DFT results

1. Co2MoB4 [Immm, #71]: DFT (r2SCAN) (remark: not checked against measurements) fraction of the Fermi surface area on open sheets 96 %, closed electron pocket share of the Fermi surface area 4 %